Simulation summary

magnesium zinc cadmium sulfide Mg2ZnCdS4 [Cm, #8] by HSE (remark: doubtful: it includes the strain energy of another functional's geometry) => E_mix (ref. MgZnS2 and MgCdS2, both P1) 7.535 meV per atom